{"formula": "bixbyite In2O3", "sg": "Ia-3", "case": "Ga on In's site next to a vacancy of In, charge -3, on the In site with 6 O at 2.18 Å and the In site with 6 O at 2.13 to 2.23 Å, atom: In with 6 O at 2.08 to 2.31 Å, 3.3 Å from the defect", "xc": "r2SCAN", "ground-state Bader charge of In [e]": 1.93, "change in In Bader charge relative to the perfect crystal [e]": -0.01}
{"formula": "InGaZnO4", "sg": "P2/m", "case": "Hf on In's site next to interstitial O, Ga and Zn ordered in rows, charge +1, on the In site with 6 O at 2.17 to 2.23 Å and the O site with 1 Ga at 1.94 Å and 3 In at 2.21 to 2.23 Å", "xc": "r2SCAN", "⟨q_Bader⟩ over 2 In atoms at 3.1 Å from the defect centre [e]": 1.95, "net Bader charge of one zinc atom located 3.2 Å from the centre of the defect [e]": 1.33, "net Bader charge of one oxygen atom located 3.3 Å from the centre of the defect [e]": -1.32, "⟨q_Bader⟩ over 2 Zn atoms at 3.9 Å from the defect centre [e]": 1.33, "⟨q_Bader⟩ over 2 O atoms at 3.9 Å from the defect centre [e]": -1.29, "net Bader charge of one oxygen atom located 5.9 Å from the centre of the defect [e]": -1.30}